Simulation summary

1. fluorinated α-Al2O3(0001) (15.3 bridging F/nm²) after adsorption of 5.8 HF/nm², removal of one surface atom as H2O(g), 1.37 nm² supercell: RPBE//r²SCAN+rVV10 (remark: not checked against measurements; a rebuilt layer, which a real surface needn't reach; an upper bound) minimum removal energy over the sites sampled, any ligands coming from the surface 1.14 eV
2. H-covered NiAl(110) at a coverage of 1.1 H atoms/nm², starting from the clean surface, removal of one surface atom as Ni(g), 0.92 nm² supercell: RPBE//r²SCAN+rVV10 (remark: not checked against measurements; an upper bound) minimum removal energy over the sites sampled, any ligands coming from the surface 5.10 eV
3. initially bare Cu(111), after adsorbing 4.6 Br per nm², removal of one surface atom as CuBr(g), 0.66 nm² cell: r²SCAN+rVV10 (remark: not checked against measurements; an upper bound) minimum removal energy over the sites sampled, any ligands coming from the surface 4.85 eV
4. initially bare wurtzite ZnO(10-10), after adsorbing 8.9 HCl per nm², removal of one surface atom as H2O(g), 1.34 nm² cell: r²SCAN+rVV10 (remark: not checked against measurements; a rebuilt layer, which a real surface needn't reach; an upper bound) minimum removal energy over the sites sampled, any ligands coming from the surface 1.68 eV
5. initially clean, siloxane-capped alpha-quartz SiO2(0001) after adsorption of 4.9 × 10¹⁴ HCl molecules/cm², removal of one surface atom as H2O(g), 1.44 nm² supercell: HSE06//r²SCAN+rVV10 (remark: not checked against measurements; a rebuilt layer, which a real surface needn't reach; an upper bound) minimum removal energy over the sites sampled, any ligands coming from the surface 0.74 eV
6. initially bare Si0.5Ge0.5(100), with buckled dimers (p(2×2)), after adsorbing 3.3 HF per nm², removal of one surface atom as GeF4(g), 1.23 nm² cell: rev-vdW-DF2//r²SCAN+rVV10 (remark: not checked against measurements; an upper bound; one random arrangement of the alloy) minimum removal energy over the sites sampled, any ligands coming from the surface 8.73 eV
7. Si(100) slab with Cl surface coverage of 6.8 atoms per square nanometre, built from the bare p(2×2) surface with buckled dimers, removal of one surface atom as SiCl4(g), 1.18 nm² supercell: HSE06//r²SCAN+rVV10 (remark: not checked against measurements; an upper bound) minimum removal energy over the sites sampled, any ligands coming from the surface 5.40 eV
8. clean Ru(0001) surface after uptake of 7.9 S atoms/nm², removal of one surface atom as Ru(g), 0.76 nm² supercell: rev-vdW-DF2//r²SCAN+rVV10 (remark: not checked against measurements; an upper bound) minimum removal energy over the sites sampled, any ligands coming from the surface 8.37 eV
9. F/NH-terminated β-Si3N4(0001) (6.0 F/nm², 6.0 NH/nm²) after adsorption of 0.7 HF/nm², removal of one surface atom as NH3(g), 1.50 nm² supercell: rev-vdW-DF2//r²SCAN+rVV10 (remark: not checked against measurements; an upper bound) minimum removal energy over the sites sampled, any ligands coming from the surface 6.41 eV
10. AlN(10-10), with one NH2 on each top Al and one H on each top N, after adsorbing 4.3 HCl per nm², removal of one surface atom as NH3(g), 0.93 nm² cell: RPBE//r²SCAN+rVV10 (remark: not checked against measurements; an upper bound) minimum removal energy over the sites sampled, any ligands coming from the surface 0.13 eV
11. initially bare RuAl(110), after adsorbing 12.0 Br per nm², removal of one surface atom as AlBr3(g), 1.00 nm² cell: r²SCAN+rVV10 (remark: not checked against measurements; a rebuilt layer, which a real surface needn't reach; an upper bound; r2SCAN+rVV10's magnetism here may be an artefact) minimum removal energy over the sites sampled, any ligands coming from the surface 0.99 eV
12. HCl/hydroxylated In2O3(111) (bixbyite, 0.6 HCl per nm² adsorbed on a surface with 3.4 bridging OH per nm²), removal of one surface atom as H2O(g), 1.78 nm² supercell: RPBE//r²SCAN+rVV10 (remark: not checked against measurements; a rebuilt layer, which a real surface needn't reach; an upper bound) minimum removal energy over the sites sampled, any ligands coming from the surface 0.57 eV